DFT (PBEsol) run on cubic aluminium arsenide, (110) surface, 22.3 Å thick film finished: electron affinity = 4.4 eV [measured: AlAs (zincblende, F-43m): electron affinity 3.5 eV (298 K)]